| Crystal | System | Theory | Remark | C_Q (e²qQ/h) of ²H [MHz] | EFG asymmetry parameter η |
|---|---|---|---|---|---|
| amorphous indium gallium oxide with an atomic In:Ga ratio of 3:1 | H atom (of a hydroxyl; nearest O at 0.981 and 1.97 Å; its O has In at 2.29 Å (which has 6 O), In at 2.40 Å (6 O), In at 2.44 Å (6 O)) at interstitial H (charge +1; as a hydroxyl; nearest metals In at 2.5 Å, In at 2.7 Å, In at 2.9 Å, In at 3.2 Å and In at 3.3 Å) | r2SCAN | such values missed their lab check, which had only other elements; a learned potential made the glass | 0.250 | 0.07 |
| amorphous indium gallium oxide with an atomic In:Ga ratio of 1:2 | H atom (of a hydroxyl; nearest O at 0.986 and 1.77 Å; its O has Ga at 2.00 Å (which has 5 O), In at 2.19 Å (5 O), In at 2.40 Å (6 O)) at interstitial H (charge +1; as a hydroxyl; nearest metals Ga at 2.5 Å, In at 2.6 Å, Ga at 2.6 Å, In at 2.7 Å and In at 2.9 Å) | LAK on r2SCAN geometries | such values missed their lab check, which had only other elements; a learned potential made the glass | 0.227 | 0.01 |